Simulation summary

Q: What does PBE+D3(BJ) give for TaWS2Se2 in P-6m2?
A: The volume is 19 Å³ per atom.

Task: estimate the MACE-MPA-0 (machine-learned potential) result for InAl2GaS6 in R3.
Answer: volume 19 Å³ per atom

Q: What does PET-OMAD-S (machine-learned potential) give for NbVO5 in Pmn21?
A: The volume is 13 Å³ per atom.

Q: What does PBEsol give for InAl3AsSb3 in Cm?
A: The volume is 29 Å³ per atom.